1. O vacancy with added N near the interface of orthorhombic Hf0.5Zr0.5O2(100) on amorphous SiO2, located 0.3 Å inside the orthorhombic Hf0.5Zr0.5O2 layer from interface 1: TASK (remark: one site in one model; the passivant doesn't stay bonded at the defect; includes a wider rearrangement of the stack; the same calculation in HSE06 missed its lab check) transition level above valence band of orthorhombic Hf0.5Zr0.5O2 (+4/+3) 1.07 eV